First-principles data

LDA run on W6C5 (110) (C2/m), 13.1-Å-thick slab finished: work function Φ = 4.61 eV
PBEsol run on ZrSiO4 (I41/amd), (110) surface, 9.4 Å film finished: ionisation energy = 7.84 eV